Calculated properties

[r²SCAN+rVV10] Al2SiSe (I-42d): shear modulus μ = 36 GPa, elastic modulus = 91 GPa
[r²SCAN] zirconium niobium nitride (Zr5NbN6) (C2/m), no spin: crystal density = 7.40 g/cm^3, cohesive energy per atom = 7.09 eV atom⁻¹, DOS at the Fermi level = 0.34 per eV per atom